DFT results

substitutional Mg on the Ta site in amorphous TaC, mean over sites by RPBE on r2SCAN geometries (remark: not checked against measurements; a learned potential made the glass; some hops don't start from their lowest state; only 2 sites gave a value; sites were chosen for an easy hop of the host's atom) -> binding energy to a neighboring Ta vacancy (positive = attractive) 0.10 eV
substitutional Be on the Ta site in amorphous Ru37Ta37N26, mean over sites by PBEsol on r2SCAN geometries (remark: not checked against measurements; a learned potential made the glass; some hops differ from the host atom's; only 2 sites gave a value; sites were chosen for an easy hop of the host's atom) -> binding energy to a neighboring Ta vacancy (positive = attractive) 0.55 eV
P on Ta's site in amorphous Ta40W35Si25, mean over sites by DFT-r2SCAN (remark: not checked against measurements; a learned potential made the glass; some hops differ from the host atom's; only 1 site gave a value; sites were chosen for an easy hop of the host's atom) -> binding energy to a neighboring Ta vacancy (positive = attractive) 0.34 eV, ΔQ relative to Ta self-diffusion (ΔEm − Eb, vacancy mechanism, Eb > 0 for attraction) -0.47 eV
substitutional Si on the Ta site in amorphous TaB2, mean over sites by DFT-r2SCAN (remark: not checked against measurements; a learned potential made the glass; sites were chosen for an easy hop of the host's atom) -> binding energy to a neighboring Ta vacancy (positive = attractive) 0.18 eV, barrier to jump into a neighbouring Ta vacancy 0.58 eV